Calculated properties

formula	symmetry	case	theory	remark	substitution energy E$_{sub}$ [eV]
tetragonal CsOs$_2$O$_6$	I4$_1$/amd, No. 141	K replacing Cs (KCs), substituted fraction x = 1/4	PET-MAD-S 1.6 (machine-learned potential)	doubtful	0.36